When In diffusion along the Rh(111)/Ti-terminated TiN(111) coincidence interface (matched at 16:13 surface cells, rotated by 13.9°, TiN strained by -0.4% and -0.4%) is calculated with r2SCAN meta-GGA (remark: this method missed its lab check; an idealized interface; metastable, as the host can rebuild around the defect), the migration barrier of the pair of substitutional In and a vacancy on Rh sites (along [-101]) is 1.92 eV and the migration barrier of the pair of substitutional In and a vacancy on Rh sites (along [1-21]) is 1.92 eV. We ran RPBE on indium diffusion in the Rh lattice (remark: the same calculation in r2SCAN missed its lab check) and found that its migration barrier of the pair of substitutional In and a vacancy on Rh sites is 1.74 eV.